Computed values

Formula; Space group; System; Theory; Result
ZrTa5Mo6; C2/m, no. 12; point defect V(Mo)^{×} (14-fold site), periodic cell with 24 atoms; HSE06 hybrid DFT; density of states within about 0.4 eV of the Fermi level 0.802 states/eV per atom
Heusler MnCu2In; -; (1 1 0)-oriented surface, 8.6-Å-thick slab; PBEsol+SOC; "density of states within about 0.2 eV of the Fermi level 0.519 states/eV per atom; largest spin moment on one atom 3.986 μB; largest orbital moment on one atom, in size 0.012 μB"
AuTlSb; Pna21, no. 33; point defect In(Tl) (site 2 of 2), 1 of 8 replaced; DFT (PBEsol); substitution energy -0.13 eV
K2TiS3; C2/c; neutral S vacancy (3-fold site), 24-atom cell, from the pure elements; r2SCAN meta-GGA; formation energy 3.37 eV